r2SCAN+rVV10 gives ZrSnTe in P4/nmm, #129 an E_surf for the lowest-energy termination of the most easily formed face of 0.56 J/m^2 and a work function of the most stable termination of the lowest-energy surface of 4.74 eV.
DFT-r2SCAN gives Ca2Pt7AlAs3 in I-4m2, #119 an E_surf for the lowest-energy termination of the most easily formed face of 1.04 J/m^2 and a work function of the most stable termination of the lowest-energy surface of 4.60 eV.
DFT-r2SCAN predicts that Sc3AlN2 in P63/mmc, #194 has an E_surf for the lowest-energy termination of the most easily formed face of 1.38 J/m^2 and a work function of the most stable termination of the lowest-energy surface of 3.09 eV.
DFT-r2SCAN gives La2Cu7Al3 in P2/m an E_surf for the lowest-energy termination of the most easily formed face of 0.91 J/m^2.
DFT-r2SCAN predicts that Sc5AsSe4 in Immm, #71 has an E_surf for the lowest-energy termination of the most easily formed face of 0.53 J/m^2 and a work function of the most stable termination of the lowest-energy surface of 3.15 eV.
r2SCAN+rVV10 gives stannite Cu2HgSnTe4 an E_surf for the lowest-energy termination of the most easily formed face of 0.39 J/m^2.
DFT-r2SCAN predicts that Y5UN6 in C2/m, #12 has an E_surf for the lowest-energy termination of the most easily formed face of 1.17 J/m^2 and a work function of the most stable termination of the lowest-energy surface of 2.10 eV.
r2SCAN+rVV10 gives TaSe4 in P4/mcc, #124 an E_surf for the lowest-energy termination of the most easily formed face of 0.20 J/m^2 and a work function of the most stable termination of the lowest-energy surface of 5.19 eV.